- CF2 adsorbed on AlN(0001) with NH2 on 3/4 of the top Al atoms and NH3 on the remaining 1/4, intact molecule, surface coverage 1.00 nm^-2: r²SCAN+rVV10 (remark: the slab has an unscreened polarization field; at best metastable, as a reacted form is lower in r2SCAN+rVV10) d_min(C_ads···N_surf), nonbonded 2.52 Å, largest-magnitude change in C-F bond length on adsorption (signed) 0.023 Å